Computed values

When Al1 Cu1 Hg2 Te4 [Pmn21, #31] is calculated with r2SCAN+rVV10, the energy of formation is -0.27 eV per atom.
We ran r2SCAN meta-GGA on Sc2Fe [P-1] and found that its energy of formation is 0.03 eV per atom.
We ran r2SCAN meta-GGA on Co3 Ga4 [Amm2, #38] and found that its energy of formation is -0.15 eV per atom.
When B6 Re5 [Cmmm, #65] is calculated with r2SCAN meta-GGA, the energy of formation is -0.01 eV per atom.
When Mo5 S2 Ta5 [Immm, #71] is calculated with r2SCAN+rVV10, the energy of formation is -0.27 eV per atom.
When Ti5N6 [Cmme] is calculated with DFT (PBEsol), the energy of formation is -1.68 eV per atom.
We ran r2SCAN meta-GGA on As3 In4 Rb1 Te2 [P-4m2, #115] and found that its energy of formation is -0.58 eV per atom.
We ran r2SCAN+rVV10 on Pr1 S3 Sc1 [Pnma, #62] and found that its energy of formation is -2.34 eV per atom.